DFT results

lone Ti atom adsorbed on Ta(110) with both in-plane lattice constants expanded by 3%; r2SCAN+rVV10 (remark: functionals disagree on its spin); closest Ta separation at the energetically most favourable adsorption site: 2.63 angstrom; height above the topmost atom of the clean surface at the most stable adsorption site: 1.91 angstrom; Bader charge in the most favourable adsorption site: 0.50 e; magnitude of the adatom's Hirshfeld magnetic moment (spin only) at the lowest-energy site: 1.56 Bohr magnetons